Simulation summary

According to r²SCAN, Y2Fe3Al (space group P6_3/mmc) has a magnitude of the Al quadrupole coupling constant of 3.59 MHz and a highest nuclear quadrupole resonance frequency of aluminum of 1.08 MHz.
According to r²SCAN, Na3Li2Co3N3 (space group P-62m) has a max. atomic-sphere spin moment m_s of 1.64 μ_B.